Compound & Space group & Case & Functional & Remark & Result \\
\hline
LaOI on GaTe & - & - & HSE06 with r2SCAN's spin-orbit shift & - & calculated Eg(GaTe) 2.11 eV; calculated Eg(LaOI) 4.50 eV \\
Cu3Au(111) on ZnO(10−10) (wurtzite structure) & - & - & r2SCAN+rVV10 & this method failed a lab check: a work of adhesion's change between two substrates & work of separation 1.49 J m⁻²; effective work of adhesion min(W_sep, 2γ_metal) 1.49 J m⁻²; contact angle 95.0 ° \\
SrGa2Si2O8 & Pnma & (010) surface & r2SCAN & - & VBM depth below vacuum 7.24 eV \\
CaCl2 (110) [Pnnm] on Si (100) [Fd-3m] & - & - & r2SCAN+rVV10 with HSE06 band edges & - & valence band offset of CaCl2 with respect to Si -3.64 eV; conduction band offset of CaCl2 with respect to Si 2.28 eV \\